Computed values

Ta3Cr5N4 (P4mm), Mo substituting for Cr (site 5 of 5), 10% Mo by PBEsol (remark: doubtful) -> near-Fermi-level density of states (DOS, window half-width ≈ 0.4 eV) 0.401 states/eV per atom, DOS spin polarization near E<sub>F</sub> 5.98 %, total spin magnetic moment of the cell 3.308 Bohr magnetons, largest atomic spin magnetic moment 1.987 Bohr magnetons
Tl<sub>2</sub>SrBaI<sub>6</sub> (R3, #146), Te substitutional on I (site 1 of 2), x_Te = 16.7% by r²SCAN+rVV10 -> computed max. energy gap near E<sub>F</sub> 2.648 eV, computed E<sub>LUMO</sub> − E<sub>HOMO</sub> 0.000 eV
ZnAgNiLa<sub>2</sub> (P2<sub>1</sub>/m, #11), (010)-oriented surface, 6.7 Å thick by r2SCAN -> surface energy γ 1.0 J m⁻²
SrRuZnP (P4/nmm), neutral Zn vacancy, 32-atom cell by r2SCAN -> near-Fermi-level density of states (DOS, window half-width ≈ 0.4 eV) 0.438 states/eV per atom